compound & symmetry & method & V/N [Å³/atom] \\
\hline
Se2 Te1 Y2 & I$\bar{4}$m2 & SevenNet-0 (machine-learned potential) & 34.6 \\